DFT results

We ran r2SCAN+rVV10 on ordered MgSe0.6S0.4 (Immm, orthorhombic) and found that its cell volume per atom is 19.1 Å3/atom.

We ran DFT-PBEsol on LiMgSc5V2N8 (P3m1, trigonal) and found that its cell volume per atom is 10.2 Å3/atom.